Simulation summary

With r²SCAN ΔSCF, we obtain for an In atom (with a share of the trapped electrons; neighbours O at 2.09, 2.13 and 2.17 Å; nearest metal Ga at 2.73 Å; 1.41 Å from the defect) at an O vacancy (charge 0; the missing O was bonded to 2 In and 1 Ga; nearest metals In at 1.4 Å, Ga at 1.7 Å, In at 2.2 Å, Ga at 3.7 Å and Ga at 3.7 Å) in amorphous-phase InGaZnO<sub>4</sub> (remark: not checked against measurements; a learned potential made the glass) an In 3d chemical shift in binding energy, referenced to the average of all In sites in the defect-free film of -0.21 eV.